First-principles data

## monoclinic As6Sc5Ti(010) (space group C2/m, no. 12), 5.7 Å film
PBEsol results
average DOS within approximately ±0.2 eV of the Fermi level: 0.545 states/eV per atom